Calculated properties

When the solute Ru on the (100) surface of cubic Cu in Fm-3m, #225 (unreconstructed, with the step along [011], on the vicinal (9 -1 1) surface with terraces 11.4 Å wide, one Ru per 7.6 Å of step, with Ru attached to the step as an adatom) is calculated with RPBE on rescaled PBEsol geometries (remark: relaxed with another moment than this method's), the magnetic moment of Ru is 1.8 μB.
When gaseous Rh(hfac)(C2H4)2⁻ (doublet, anion of: bis(ethylene)(hexafluoroacetylacetonato)rhodium) is calculated with ωB97X-D3(BJ), the Rh-O distance (center to ligand) is 2.029 Å, the Rh-C distance (center to ligand) is 2.096 Å, the C2H4-Rh-C2H4 angle is 97 degrees, the smallest C2H4-Rh-O angle is 85 degrees, the largest C2H4-Rh-O angle is 178 degrees and the O-Rh-O angle is 93 degrees.